Calculated properties

Compound; Case; Method; Remark; Result
bare rutile TiO2(110); ordered monolayer of the thiol C8H18S (R-SH → RS* + H*, R = octyl, H* on a surface anion), 3.49 molecules per nm², 2 per cell; BEEF-vdW on rev-vdW-DF2 geometries; "this kind of calculation missed its lab check; sensitive to the slab's thickness; such changes were mostly too negative; protons moved, so the layer isn't quite the equation's product"; ΔWF upon coating (vacuum-level offset, band bending not included) -1.13 eV
wurtzite AlN alloyed with Ca and Ti at 16.7% and 16.7% of the cation sites, respectively; (0001) film at -2% biaxial strain, one quasi-random Al32Ca8Ti8N48 cell, single domain; LDA; the same calculation in r2SCAN+rVV10 missed its lab check; d33,f (clamped film, out-of-plane) 4.84 pm/V